{"compound": "Ta3NbO6", "space_group": "P-1", "method": "r²SCAN", "remark": "doubtful", "electron effective mass [electron masses]": 2.25}
{"compound": "KAlC2O6", "space_group": "R-3", "system": "neutral Al vacancy, 40-atom cell", "method": "HSE", "theoretical widest gap near the Fermi level [eV]": 5.689, "theoretical gap between filled and empty levels [eV]": 0.000, "net spin moment of the cell [μB]": 3, "largest spin moment on one atom [μB]": 0.240}
{"compound": "cubic Cr1 Mn1 Si1 V1", "space_group": "F-43m, cubic", "method": "GGA-PBEsol", "bulk modulus [GPa]": 221}
{"compound": "Ru2Co2CuAl5", "space_group": "P4/mmm", "method": "SevenNet-l3i5 (machine-learned potential)", "shear modulus (Hill average) [GPa]": 59.89, "Young's modulus (Hill average) [GPa]": 160.1, "elastic constant C11 [GPa]": 242.6, "elastic constant C12 [GPa]": 137.5, "elastic constant C13 [GPa]": 129.8, "elastic constant C33 [GPa]": 202.4}
{"compound": "Fe3Al", "system": "(10-10) film, about 9 Å thick ({10-10} on the underlying hexagonal axes)", "method": "PBEsol+DMFT", "theoretical band gap [eV]": 0.0}
{"compound": "KIrS2", "system": "(11-20) film, about 11 Å thick (on the ordered crystal's own axes)", "method": "HSE", "ionization energy [eV]": 3.9}
{"compound": "orthorhombic ordered Zr2.5Ti2.5Ge3", "space_group": "Amm2, orthorhombic", "system": "neutral germanium on the titanium site (Ge_{Ti}) (8-fold site), 32-atom cell, from the pure elements", "method": "HSE", "remark": "doubtful: it includes the strain energy of another functional's geometry", "formation energy [eV]": 2.2}
{"compound": "BeHg3Se2Te2", "space_group": "Pmm2", "system": "Br substituting for Se (next to 4 Hg), 1 in 8", "method": "r²SCAN", "substitution energy [eV]": 0.1}
{"compound": "Hg3Zn2Te5", "space_group": "Imm2", "system": "(010) surface, 11.2 Å film", "method": "DFT-LDA", "remark": "doubtful: it includes the strain energy of another functional's geometry", "surface energy [J/m²]": 0.3}
{"compound": "tetragonal Ca1 Sc1 Sn6", "space_group": "P4/mmm, tetragonal", "system": "hafnium dopant on a scandium site (Hf_{Sc}), 1 in 4", "method": "r²SCAN", "density of states within about 0.4 eV of the Fermi level [states/eV per atom]": 0.438}
{"compound": "(11-20) rhombohedral ordered Sn0.5Ge0.5Se0.5Te0.5 surface", "space_group": "R3m, rhombohedral", "system": "4.2 Å film", "method": "HSE06@PBE", "ionization energy [eV]": 5.1}
{"compound": "monoclinic In1 Mg1 Sc2", "space_group": "C2/m, monoclinic", "method": "r²SCAN", "density of states within about 0.4 eV of the Fermi level [states/eV per atom]": 0.782, "shear modulus (Hill average) [GPa]": 41.81, "Young's modulus (Hill average) [GPa]": 102.7, "Poisson's ratio (Hill average)": 0.229, "longitudinal speed of sound in a polycrystal [km/s]": 5.295, "transverse speed of sound in a polycrystal [km/s]": 3.141}